Computed values

Crystal & Case & Theory & Remark & Bond length Hf-N [Å] & Shortest bond length Hf-I [Å] & Longest bond length Hf-I [Å] & Shortest bond length Hf-O (to the surface) [Å] & Longest bond length Hf-O (to the surface) [Å] & Height above the adsorbate-free surface's top heavy atom [Å] \\
\hline
(101) surface of α-cristobalite SiO$_2$ with a single-silanol density of 4.9 nm⁻² & Hf atom (in H2HfI2N; bonded to N and 2 I, and to 2 O of the surface) of the adsorbed product of the step O-HfI3* + NH3 → O-HfI2(NH2)* + HI (earlier: HfI4 binds at O-H and loses I as HI), surface coverage 0.61 nm⁻² & r2SCAN+rVV10 & the product may have lower forms & 2.04 & 2.72 & 2.78 & 1.92 & 2.38 & 1.3 \\